r²SCAN predicts that PrBi2O4I [P4/mmm] (at 600 K) has a κ_L of 2.4 W/(m·K), an isotopically pure lattice thermal conductivity of 2.4 W/(m·K), a phonon thermal conductivity for a grain size of 100 nm of 2.1 W/(m·K), a lattice heat diffusivity of 1.2 mm²/s, a heat capacity at constant volume (C_v) of 2.05 MJ/(m³ K) and a heat-capacity-weighted anharmonic linewidth (% of frequency) of 7.6.
r2SCAN with spin–orbit coupling gives p-type carriers in BaPbF6 [R-3] (remark: The holes are so heavy that they may hop rather than move in bands, which the calculation assumes) a Seebeck coefficient S at T = 600 K and doping concentration 1e+18 cm⁻³ of 930 μV K⁻¹, a Seebeck coefficient S at T = 600 K and doping concentration 1e+19 cm⁻³ of 732 μV K⁻¹, a Seebeck coefficient S at T = 600 K and doping concentration 1e+20 cm⁻³ of 533 μV K⁻¹ and a Seebeck coefficient S at T = 600 K and doping concentration 1e+21 cm⁻³ of 336 μV K⁻¹.
r²SCAN gives La5InS8 [I-4] a 11 component of the elastic stiffness tensor in Voigt notation of 119 GPa, a 12 component of the elastic stiffness tensor in Voigt notation of 34.8 GPa, a 13 component of the elastic stiffness tensor in Voigt notation of 39.8 GPa, a 33 component of the elastic stiffness tensor in Voigt notation of 132 GPa, a 44 component of the elastic stiffness tensor in Voigt notation of 27.6 GPa and a 66 component of the elastic stiffness tensor in Voigt notation of 17.9 GPa.
r2SCAN+U and HSE06 predicts that Ba3FeSbO7 [I4mm] (remark: signs depend on the cell's orientation) has a piezo coefficient d15 of -7.0 pC/N, a piezo coefficient d31 of 1.8 pC/N and a piezo coefficient d33 of -11.0 pC/N.